formula	space group	system	functional	frequency below which heat is carried (50%) [cm-1]	frequency below which heat is carried (90%) [cm-1]
HfIn3Sc3Se8	#166	at 300 K	r²SCAN+rVV10	45	220
Ba3UVS6	R-3c	at 600 K	r²SCAN+rVV10	35	97
VCaSrF6	#163	at 300 K	r²SCAN+U	45	134
TiNa2Cl4	#55	at 300 K	r²SCAN+U	53	170
ZnRbBP2O8	#2	at 300 K	r²SCAN	39	420
LaSr2SbO6	#14	at 600 K	r²SCAN	53	204
Co2Si	Pnma	at 600 K	r²SCAN	98	238
CuAuAl2O4	P-6m2	at 300 K	r²SCAN	127	385